Simulation summary

Hg3HfSe2Cl6 in P-3m1
functional: r2SCAN+rVV10
energy above hull: 11 meV/atom
cohesive energy: 3.12 eV/atom
density: 5.61 g/cm³
formation energy with spin-orbit coupling: -1.270 eV/atom
experimental value: Hg3HfSe2Cl6 (monoclinic): density = 5.88 g/cm³ (calculated from X-ray cell)

TlTbP2Se6 in P21
functional: r2SCAN+rVV10
remark: 4f levels left out
energy above hull: 0.0 meV/atom
density: 5.76 g/cm³
formation energy with spin-orbit coupling: -0.753 eV/atom